DFT results

delta′-Ti2N (space group I41/amd) by r²SCAN+DMFT at 600 K with no U on the anions -> weight of the conductivity under 0.5 eV by DMFT, as a share of the bands' 95 %, daylight transmittance of a metal's 10 nm film by DMFT 25 %, solar absorptance of a flat surface by DMFT 43.4 %, absorption coefficient at 5000 nm by DMFT 26.3 per μm, reflectance at 5000 nm by DMFT 86 %, paramagnet's gap in DMFT's optics 0.0 eV